compound, space group, system, theory, remark, result
free-standing (-111) slab of monoclinic (P21/c) ZrO2 with 5 cation layers, -, with 3 H2O taken up on each face per 44 Å² cell, one-shot HSE06 on r2SCAN+rVV10 orbitals and geometries, not checked against measurements; sensitive to the arrangement of H, "change in ionization potential relative to the bare film (from the bulk VBM, averaged over both surfaces) -0.95 eV"
Ru-atom interstitial in amorphous SiCN:H film material with hydrogen concentration of 21 at.%, -, "charge 0, mean over cells", HSE06 on r2SCAN geometries, not checked against measurements; the glass is a bond-switching model; an electronic state is unsure; the guest binds to a flaw of the glass in some cells; a lower path may be missing, diffusion barrier for 10 Å of travel starting at the global-minimum site 5.66 eV
monoclinic gallium oxide, -, "interstitial Sn (Sn(i)) diffusion, path: the lowest for long-range travel along one line, charge +2", HSE06, a rival form or path lies close; not checked against measurements, "ΔV_m (> 0 if the migration barrier rises under compression) 2.0 Å³; rate of change of the diffusion barrier with equibiaxial tensile strain in the (001) plane 113 meV/%; change in migration barrier per unit tensile strain, uniaxial stress along [100] -44 meV/%"
interstitial O in amorphous In-Ga-Zn oxide (In:Ga:Zn = 1:2:1), -, "at a site where it rests at charge 0 as a peroxide ion, with O bonded to Ga at 1.89 Å, Zn at 2.09 Å, and O bonded to Zn at 2.03 Å, In at 2.16 Å", r2SCAN, "a learned potential made the glass; not checked against measurements, and a related check on crystals missed; a single hole may be bound too weakly; one site in one model; a lower form of another sort isn't counted", transition level ε(0/1−) measured down from the CBM 0.42 eV; transition level ε(1−/2−) measured down from the CBM 1.56 eV; transition level ε(0/1−) measured from the VBM 1.32 eV; transition level ε(1−/2−) measured from the VBM 0.18 eV
the gas-phase dissociative electron attachment e⁻ + HfCp(NMe2)2 → Hf(NMe2)2⁻ + Cp, -, -, r2SCAN-D4//ωB97X-D3(BJ), not checked against measurements, thermochemical threshold E_th(0 K) 4.14 eV
dititanium nitride, "P4_2/mnm, tetragonal", "Au diffusion by exchange with a vacancy, on Ti's site, paired with a vacancy of Ti", RPBE on r2SCAN geometries, the same calculation in r2SCAN missed its lab check, activation energy of diffusion at a fixed vacancy concentration 0.81 eV
amorphous InGaZnO_x (In/Ga/Zn molar ratio 3/1/1), -, "In atom (neighbours O at 2.08, 2.11, 2.13 and 2.16 Å; nearest metal Zn at 3.13 Å; 2.22 Å from the defect) with the most spin in its sphere at an O vacancy (charge +1; the missing O was bonded to 3 In and 1 Ga; nearest metals Ga at 1.7 Å, In at 2.2 Å, In at 2.5 Å, In at 2.9 Å and In at 3.4 Å)", HSE06 on r2SCAN geometries, a learned potential made the glass; this form is never the stable one in HSE06, s-like net spin within the atom's PAW radius 0.073 electrons; p component of the local spin magnetization in the PAW sphere 0.060 electrons; on-site d spin population (PAW sphere) 0.012 electrons
clean Mo(110), -, "reaction Ru(EtCp)2 → Ru(EtCp)* + EtCp* (Ru(EtCp)2 = bis(ethylcyclopentadienyl)ruthenium) at a full inhibitor layer of 3-hexyne (bound by hexyne → C6H9* + ½ H2; 3.3 per nm²), 1.54 nm² cell, gas at 10 Pa", transition-state theory on r2SCAN+rVV10, "not checked against measurements; from a constrained structure, not a true saddle; the final products' energy is unknown; the inhibitors move aside, over an unknown barrier; with estimated vibrations", "log10(r_net / s⁻¹) per site at 150 °C, competing reactions neglected -64.7; log10(r_net / s⁻¹) per site at 250 °C, competing reactions neglected -52.6; log10(r_net / s⁻¹) per site at 350 °C, competing reactions neglected -44.4"
gas-phase reaction Cu(iPr-amd) → Cu(CH3) + CH3CH(CH3)NC(CH3)NCHCH3, -, "iPr-amd: N,N'-diisopropylacetamidinate", RPBE//PBE0-D3(BJ), not checked against measurements, reaction enthalpy at 298 K 55.6 kJ/mol
4H-silicon carbide, -, "N–Cl complex (N(C)–Cl(C)), 4H polytype, charge +2, C1 symmetry, atom: the defect's N, with 3 Si as neighbours", r2SCAN, -, largest eigenvalue of the on-site force-constant matrix (all other atoms held fixed) 31.3 eV/Å²; self-force constant along the middle principal axis with the rest of the lattice frozen 29.7 eV/Å²; on-site force constant along the softest direction (all other atoms fixed) 5.24 eV/Å²
bare MgO(100), -, "etch step *OH + *OH → *O + H2O(g) (H2O forming from OH and a neighbouring OH; once the site has reacted with 2 HCl), 1.41 nm² cell", rev-vdW-DF2//r2SCAN+rVV10, not checked against measurements; includes a rearrangement after desorption, desorption energy of the gas-phase product -0.05 eV
aqueous cleavage of the Hf-O bond of Hf(OH)3-OZr(OH)3 (a cluster model of doped or mixed HfO2) by acid hydrolysis with H3O⁺, -, "3 further explicit waters, etchant at 1 mol/L, hydrolysis", ωB97M-V/SMD//B3LYP-D4, "this method missed its lab check; includes the metal's uptake of water; the metal may hold too few waters; forms with a further bridge, which can be much lower, were left out", ΔE_elec of the reactant complex vs. separated reactants -177.5 kJ/mol; transition-state electronic energy for Hf–O bond cleavage relative to separated reactants -123.8 kJ/mol; product complex (PC) electronic energy relative to infinitely separated reactants -152.7 kJ/mol